Simulation summary

O₃Se₅Zn₄ (P4̄3m) by WC (remark: doubtful: it includes the strain energy of another functional's geometry) -> energy of mixing from ZnO2 and ZnSe2 in the Fm-3m structure 133.5 meV/atom